First-principles data

- In₂O₃ in the amorphous state, O atom (of a hydroxyl; neighbours In at 2.19 Å (which has 5 O), In at 2.25 Å (5 O), In at 2.54 Å (6 O); H at 0.978 Å; 0.98 Å from the defect) at interstitial H (charge +1; as a hydroxyl; nearest metals In at 2.6 Å, In at 2.6 Å, In at 2.6 Å, In at 3.1 Å and In at 3.5 Å): LAK with a full core hole on r²SCAN geometries (remark: such values missed their lab check; a learned potential made the glass) defect-induced shift of the same atom's O K-edge onset 2.37 eV, shift of the intensity-weighted mean energy of the O K-edge absorption vs. the same atom with the defect absent 0.86 eV
- elemental silicon (Si), Yᵢ defect, charge 0, spin 3/2, about Td symmetry, nucleus: Si with 4 Si at 2.35 Å, 5.97 Å from the atom with the most spin, mean of 12 alike: DD-PBE0 on HSE06 geometries (remark: the ground state is unsure; probably depends on the cell's size) spin-up minus spin-down electron count in the atom's Voronoi cell 0.010 electrons
- single copper adatom on Mo(110) whose surface layer is a quarter Sn: RPBE (remark: the same calculation in r2SCAN+rVV10 missed its lab check on metal adatoms; the added element's arrangement is assumed) energy of adsorption from the free atom (negative for stable adsorption) -2.654 eV
- nickel monoaluminide (NiAl) in Pm3̄m, substitutional Nb on the Al sublattice at an anti-phase boundary on (112), R = 1/2[111̄]: PBEsol on r²SCAN geometries (remark: not checked against measurements) segregation energy at the site closest to the fault plane (negative = bound) -0.447 eV
- aqueous-phase rupture of the Ge–O linkage in Ge(OH)₂F-OSiH₃, a cluster mimicking the oxide on SiGe, by the OH⁻ anion, associative pathway, 3 additional explicit waters, etchant concentration 1 mol/L: PBE0-D3(BJ)/SMD//B3LYP-D4 (remark: this method missed its lab check) ΔG‡ at 25 °C (maximum rise in G from the reactants or any prior minimum) 43.8 kJ/mol, log10(k_Eyring/s⁻¹) per bond at 25 °C with 1 mol/L etchant 5.1
- bare Ru(0001), reaction RuCpEt(CO)2 → Ru(C5H5)Et(CO)* + CO* (RuCpEt(CO)2 = dicarbonyl(cyclopentadienyl)(ethyl)ruthenium) at a full inhibitor layer of (dimethylamino)trimethylsilane (bound by SiMe3(NMe2) → SiC5H14N* + ½ H2; 1.9 per nm²), 1.57 nm² cell, gas at 10 Pa: transition-state theory on optB88-vdW//r²SCAN+rVV10 (remark: not checked against measurements; from a constrained structure, not a true saddle; the inhibitors move aside, over an unknown barrier; the top may be a constrained point on the way into the layer; with estimated vibrations) common logarithm of the net per-site reaction rate in s⁻¹ at 150 °C, competition from other reactions ignored 0.1, common logarithm of the net per-site reaction rate in s⁻¹ at 250 °C, competition from other reactions ignored -0.3, common logarithm of the net per-site reaction rate in s⁻¹ at 350 °C, competition from other reactions ignored -0.6
- 7-layer MoSe₂ with AbA BcB CaC AbA BcB CaC AbA stacking, sites labeled bottom to top, uppercase for anions and lowercase for cations: r²SCAN+rVV10 (remark: not checked against measurements) difference in mean electrostatic potential at the atomic sites (layer 5 minus layer 4, counted from the bottom) -50.4 mV, interlayer electron transfer from layer 4 up to layer 5 1.53 ×10¹² cm⁻², difference in mean electrostatic potential at the atomic sites (layer 6 minus layer 5, counted from the bottom) -50.3 mV, interlayer electron transfer from layer 5 up to layer 6 1.52 ×10¹² cm⁻², difference in mean electrostatic potential at the atomic sites (layer 7 minus layer 6, counted from the bottom) -55.7 mV, interlayer electron transfer from layer 6 up to layer 7 1.57 ×10¹² cm⁻²
- OSG network (SiCOH) of composition Si₃₀C₁₀O₅₅H₃₀ with a third as many CH3 groups as silicon atoms, reaction Si-CH3 + H2O → Si-OH + CH4 of one molecule with one Si-CH3 bond, one bond chosen for product stability, 1.83 Å long, coordination 3 O + 1 C at the attacked Si and 3 H + 1 Si at the leaving C, angles to the bond at that C 109°, 112°, 113°: r²SCAN on r²SCAN+rVV10 geometries (remark: not checked against measurements; the glass is a bond-switching model) reactant complex energy with respect to the isolated molecule and the empty glass 0.11 eV
- Hf₀.₅Zr₀.₅O₂:La (Pca2₁, 6.25% cation-site substitution, 1.56% of O sites vacant for charge balance), (001) film, 0% biaxial strain, one Hf₁₅Zr₁₅La₂O₆₃ SQS: r²SCAN+rVV10 (remark: not checked against measurements) a-axis lattice constant 5.281 angstrom, b-axis lattice constant 5.066 angstrom, lattice parameter c 5.109 angstrom
- amorphous In-Ga oxide (In:Ga = 3:1), O atom (of a hydroxyl; neighbours In at 2.10 Å (which has 4 O), In at 2.21 Å (6 O); H at 0.983 Å; 0.98 Å from the defect) at interstitial H (charge -1; as a hydroxyl; nearest metals In at 2.6 Å, In at 2.8 Å, In at 2.8 Å, In at 2.9 Å and Ga at 3.0 Å): HSE06 on r²SCAN geometries (remark: such values missed their lab check; a learned potential made the glass; the structure isn't a minimum in HSE06; it may ionize in a larger cell; metals trap two of the electrons, and in HSE06 such forms are almost never as stable as charge +1; includes a lasting rearrangement of the glass; the sign means little, as η is near 1) C_Q(¹⁷O) -5.39 MHz, EFG asymmetry parameter η 0.93
- indium gallium zinc oxide (InGaZnO₄) in P2/m, V(Zn)-W(In) associate, Ga and Zn ordered in rows, charge +2, spin 1/2, on the In site with 6 O at a mean 2.19 Å, about C1 symmetry, nucleus: O with 1 Ga at 1.87 Å and 1 Zn at 2.00 Å, with the most spin: HSE06 hybrid DFT (remark: not fully relaxed) smallest-magnitude principal value of the ¹⁷O hyperfine tensor 82.4 MHz, intermediate-magnitude principal value of the ¹⁷O hyperfine tensor 83.8 MHz, ¹⁷O HFC principal value A_ii (greatest in magnitude) -302 MHz, core spin-polarisation contribution to A_iso(¹⁷O) 110 MHz
- dehydrated amorphous SiO₂ with strained, exposed Si sites and 1.4 free OH/nm², N atom (in C8H24N4Ta; bonded to 2 C and Ta; accepting an H bond from O; one of 4 alike) of reacted Ta(NMe2)5 (split into C8H24N4Ta (on O) and C2H6N (on Si)), adsorption density 0.69 nm⁻²: r²SCAN on r²SCAN+rVV10 geometries (remark: one small patch, and a learned potential made the glass; the surface is metastable, as it has a lower form; other products may be lower) initial-state Bader charge of N (no core hole) -1.25 e, Bader charge of N with the core hole (hole charge included) -1.19 e, adsorbate Bader electron gain in the core-hole state (overstates charge transfer) 0.13, highest minus lowest initial-state N 1s core-level shift (CLS) among like atoms 0.40 eV